Crystal; Space group; System; Functional; Result
GaAl2P3; P63mc; As substituting for P (next to 4 Al), 1 in 18; evGW0@r2SCAN; "calculated widest gap near the Fermi level 2.362 eV; calculated gap between filled and empty levels 2.362 eV"
delafossite CuInO2; R-3m; Ca substituting for In, 1 in 7; HSE06; "calculated widest gap near the Fermi level 1.331 eV; calculated gap between filled and empty levels 0.000 eV; net spin moment of the cell 1 μB; largest spin moment on one atom 0.188 μB"